First-principles data

1. anatase-phase TiO<sub>2</sub> with 1 Y substituted for Ti and 1 H inserted interstitially in a cell of 16 formula units, unstressed, most stable arrangement identified, Pm space group: r²SCAN+rVV10 (remark: not checked against measurements) smallest lattice constant 3.795 Å, middle value of the three lattice constants 3.800 Å, largest of the lattice constants a, b and c 9.721 Å, cell volume divided by the number of formula units 35.04 Å3, maximum displacement from an ideal lattice site 0.56 Å
2. TiO<sub>2</sub>:In,Cl (α-PbO<sub>2</sub> structure, 2 In_Ti and 2 Cl_O per cell of 8 f.u.), lowest-energy configuration in the search, zero-stress geometry, symmetry P-1: r²SCAN+rVV10 (remark: not checked against measurements; the α-PbO2-type cell is partly reconstructed; the α-PbO2-type cell's phonons weren't tested) smallest lattice constant 5.013 Å, middle value of the three lattice constants 5.107 Å, largest of the lattice constants a, b and c 5.941 Å, cell volume divided by the number of formula units 36.99 Å3, maximum displacement from an ideal lattice site 0.70 Å
3. TiO<sub>2</sub>:La (α-PbO<sub>2</sub> structure, 2 La_Ti and 1 V_O in the 12-f.u. cell), lowest-energy configuration in the search, zero-stress geometry, symmetry P-1: r²SCAN+rVV10 (remark: not checked against measurements; the α-PbO2-type cell is probably only metastable; the α-PbO2-type cell is partly reconstructed; the α-PbO2-type cell's phonons weren't tested) smallest lattice constant 4.856 Å, middle value of the three lattice constants 4.907 Å, largest of the lattice constants a, b and c 5.414 Å, cell volume divided by the number of formula units 32.16 Å3, maximum displacement from an ideal lattice site 1.25 Å
4. anatase TiO2 with 3 Sn for Ti in 8 formula units, one quasi-random cell, stress-free, space group P2: r²SCAN+rVV10 (remark: not checked against measurements) smallest lattice constant 3.839 Å, middle value of the three lattice constants 3.839 Å, largest of the lattice constants a, b and c 9.948 Å, cell volume divided by the number of formula units 36.65 Å3, maximum displacement from an ideal lattice site 0.11 Å
5. SrSnO<sub>3</sub> (hexagonal, 4H polytype), fully relaxed, space group P31c: r²SCAN+rVV10 (remark: not checked against measurements; the 4H hexagonal cell's phonons weren't tested) smallest lattice constant 5.791 Å, middle value of the three lattice constants 5.791 Å, largest of the lattice constants a, b and c 9.922 Å, cell volume divided by the number of formula units 72.05 Å3, maximum displacement from an ideal lattice site 0.82 Å